First-principles data

C substituting for B in GdCo3B2 [P6/mmm] (1 in 12) was studied in DFT-LDA, where its ΔE_sub equals 0.90 eV.
Fe substituting for Ir in PdCoIr2Si8 [Cmmm] (1 in 4) was studied in PW91 (remark: doubtful: it includes the strain energy of another functional's geometry), where its ΔE_sub equals 0.91 eV.
Within DFT (PBE), an aluminum-for-indium substitution (Al_In) in trigonal Sc2InN3 [P-3m1, #164] (substituted fraction x = 1/6) is found to have a ΔE_sub of -2.39 eV.
Within PET-OMat-S+D3(BJ) (machine-learned potential), a germanium-for-gallium substitution (Ge_Ga) (next to 1 Ga and 3 Se) in trigonal InGa3Te2Se2 [P3m1, #156] (substituted fraction x = 1/12) is found to have a ΔE_sub of 1.15 eV.
Within SevenNet-0 (machine-learned potential), N substituting for O (site 2 of 3) in SrLaAlO4 [I4mm] (1 in 20) is found to have a ΔE_sub of 5.13 eV.
An arsenic-for-germanium substitution (As_Ge) (site 1 of 2) in monoclinic Ge2Sn3 [C2/m, #12] (substituted fraction x = 1/12) was studied in SevenNet-0 (machine-learned potential), where its ΔE_sub equals -0.01 eV.
Within DFT (r2SCAN), a carbon-for-nitrogen substitution (C_N) in orthorhombic silver nitrite [Imm2, #44] (substituted fraction x = 1/8) (remark: doubtful: it includes the strain energy of another functional's geometry) is found to have a ΔE_sub of -1.41 eV.
Within PET-MAD-S 1.6 (machine-learned potential), a copper-for-palladium substitution (Cu_Pd) in tetragonal PdAu [P4/nmm, #129] (substituted fraction x = 1/16) is found to have a ΔE_sub of -0.15 eV.
Zn substituting for Ga (next to 4 Sb) in In2Ga4P3Sb3 [Pmm2] (1 in 8) was studied in revPBE (remark: doubtful: it includes the strain energy of another functional's geometry), where its ΔE_sub equals 0.27 eV.
Si substituting for B (next to 5 B and 1 P) in B6P [R-3m] (1 in 24) was studied in MACE-MPA-0+D3(BJ) (machine-learned potential), where its ΔE_sub equals 1.98 eV.
A tin-for-gallium substitution (Sn_Ga) in tetragonal Ga2S2Te [I4_1md, #109] (substituted fraction x = 1/12) was studied in vdW-DF-C09 (remark: doubtful: it includes the strain energy of another functional's geometry), where its ΔE_sub equals 1.49 eV.
An aluminum-for-lead substitution (Al_Pb) (6-fold site) in shandite-type Rh3Pb2Se2 (substituted fraction x = 1/8) was studied in MACE-MPA-0 (machine-learned potential), where its ΔE_sub equals -0.40 eV.